Calculated properties

PdGeSe4, sheet; DFT-HSE06; E_vac − E_VBM 6.1 eV